{"formula": "BaCdSi", "sg": "P-6m2", "xc": "PBEsol with the coupling to phonons", "electronic heat capacity coefficient γ_el [mJ/(mol K²)]": 6.06}
{"formula": "Ca2ZrCu4", "sg": "R-3m", "xc": "PBEsol with the coupling to phonons", "electronic heat capacity coefficient γ_el [mJ/(mol K²)]": 14.52}